[r²SCAN+rVV10] Mo1 S8 Ti1 W2 (space group Pmm2): formation energy from the elements = -1.07 eV/atom
[LDA] V3InN (space group Pm-3m) (remark: doubtful: it includes the strain energy of another functional's geometry): formation energy from the elements = -0.64 eV/atom
[HSE06] Cu1 O3 Sc1 (space group R-3c) (remark: doubtful: it includes the strain energy of another functional's geometry): formation energy from the elements = -1.71 eV/atom
[HSE06] Al3 Co1 Ni3 Pt1 (space group Amm2): formation energy from the elements = -0.47 eV/atom